* clean W(110), one impact of a neutral 25 eV Ar atom, perpendicular incidence, nominal impact point 0.1 Å from the topmost W, incidence axis 0.10 Å from W in the top layer and 1.48 Å from W 2.1 Å below that layer, T_s = 0 K, depth zero at the host's topmost atom and increasing into the bulk: r²SCAN molecular dynamics (remark: one trajectory, not a mean) kinetic energy of the slab (at 39.4 fs) 11.31 eV, kinetic energy of the slab (at 48 fs) 9.19 eV, kinetic energy of the slab (at 56.4 fs) 6.41 eV, kinetic energy of the slab (at 64.7 fs) 5.26 eV, kinetic energy of the slab (at 109.7 fs) 3.75 eV, kinetic energy of the slab (at 319.7 fs) 4.87 eV
* Si(100)-(2×1), with one Cl on each dimer atom, one impact of a neutral 25 eV Ar atom, incident along the normal, aimed at a point 0.1 Å from the highest Si atom, on a line that passes 0.75 Å from Cl 1.9 Å above the top and 0.10 Å from Si at the top, slab at 0 K, depths below the host's highest atom, negative above it: r²SCAN molecular dynamics (remark: one trajectory, not a mean) kinetic energy of the slab (at 41.7 fs) 17.03 eV, kinetic energy of the slab (at 59.5 fs) 17.32 eV, kinetic energy of the slab (at 137.3 fs) 5.33 eV, kinetic energy of the slab (at 179.3 fs) 7.74 eV, kinetic energy of the slab (at 221.3 fs) 9.59 eV, kinetic energy of the slab (at 305.3 fs) 7.17 eV